First-principles data

MnMgB₄ [No. 55]; r²SCAN; max. atomic-sphere spin moment ms 1.71 μB; relative energy of the lowest-lying non-altermagnetic spin structure (lowest altermagnet taken as zero) -20 meV per magnetic atom
Li₄Ni₃SbP₄O₁₆ [No. 6]; r2SCAN+U; energy above hull (E_hull) 113 meV per atom; ρ_calc 3.90 g cm⁻³; E_form (SOC) -2.140 eV/atom
Cu5Zn5Ga2 [R-3m]; r²SCAN; mean Cu Bader volume 13.2 Å3; mean Zn Bader volume 13.3 Å3; mean Ga Bader volume 15.6 Å3
Cs2TlPaF8 [I-4m2]; r²SCAN; mean Cs Bader volume 34.9 Å3; mean Tl Bader volume 31.5 Å3; mean Pa Bader volume 14.9 Å3; mean F Bader volume 15.7 Å3
SrGa2P2 [P2/m]; r2SCAN shifted to the HSE06 gap; refractive index at 589 nm for light polarized along b 3.64; refractive index at 589 nm at 17° to the c axis 3.71; n(589 nm) at 10° from the a axis 3.88
La2Sc2CBi2 [I4/mmm]; r2SCAN+rVV10; Vzz(La) -8.32 ×10²¹ V/m²; EFG asymmetry (La) 0.00; La quadrupolar coupling magnitude 41.5 MHz; highest La NQR frequency 8.88 MHz; Vzz(Sc) -10.4 ×10²¹ V/m²; EFG asymmetry (Sc) 0.12
C₁₀H₂₂O₂Sn [No. 2]; r2SCAN+rVV10; single-crystal elastic constant C24 1.5 GPa; single-crystal elastic constant C25 -2.5 GPa; single-crystal elastic constant C26 -0.1 GPa; single-crystal elastic constant C34 -1.2 GPa; single-crystal elastic constant C35 2.2 GPa; single-crystal elastic constant C36 1.0 GPa
CrFe11Si4 [R-3m]; r²SCAN; shortest Cr–Fe distance 2.38 angstrom; shortest Fe–Si distance 2.38 angstrom; shortest Fe–Fe distance 2.42 angstrom
AuRhSr₂ [No. 38]; r²SCAN; volume per atom 28 Å³ per atom
C₁₂H₁₃ClN₂O [No. 31]; r2SCAN+rVV10; computed direct gap Eg^dir 2.97 eV
Rh₃ErSi₂ [No. 191]; r²SCAN; Vzz(Rh) 5.15 ×10²¹ V/m²; EFG asymmetry (Rh) 0.02; Vzz(Si) -4.18 ×10²¹ V/m²; EFG asymmetry (Si) 0.00
InNiTlCl₆ [No. 149]; r2SCAN+U+rVV10; number of electrons in occupied 6s states per Tl atom 2.0; thallium 6s band centre (filled states only, valence band top at zero) -2.77 eV; number of electrons in occupied 6p states per Tl atom 0.7; number of electrons in occupied 3d states per Ni atom 8.3; nickel 3d band centre (filled states only, valence band top at zero) -3.32 eV; number of electrons in occupied 5s states per In atom 0.8